We ran r²SCAN+rVV10 on a surface O atom (bonded to H and Si, and to B of the adsorbate; donating an H bond to O; 0.1 Å below the adsorbate-free surface's top heavy atom) beside intact adsorbed BBr3 on low-cristobalite SiO2 (101) facet terminated by single silanols at 4.9/nm² (coverage 0.61 per nm²) and found that its bond length O-H is 0.99 Å, its bond length O-Si is 1.71 Å, its bond length O-B (to the adsorbate) is 1.55 Å and its hydrogen-bond length from H to its acceptor (donated to O) is 1.90 Å.
We ran r²SCAN+rVV10 on a surface O atom (bonded to H, O and Hf; donating an H bond to F; 0.1 Å below the adsorbate-free surface's top heavy atom) beside reacted F2 (split into 2 × F (on Hf)) on hydroxylated monoclinic HfO2(-111) surface (2.3 terminal OH/nm², 2.3 bridging OH/nm²) (coverage 0.76 per nm²) (remark: other products may be lower) and found that its bond length O-H is 0.99 Å, its bond length O-O is 1.47 Å, its bond length O-Hf is 2.28 Å and its hydrogen-bond length from H to its acceptor (donated to F) is 1.71 Å.
When an O atom (in C2H7OSi; bonded to H and Si, and to Al of the surface) of reacted SiMe3(OH) (split into C2H7OSi (on Al and O) and CH3 (on Al)) on bare α-Al2O3(0001) (coverage 0.73 per nm²) is calculated with r²SCAN+rVV10 (remark: other products may be lower), the bond length O-H is 0.97 Å, the bond length O-Si is 1.77 Å, the bond length O-Al (to the surface) is 1.87 Å and the height above the adsorbate-free surface's top heavy atom is 2.0 Å.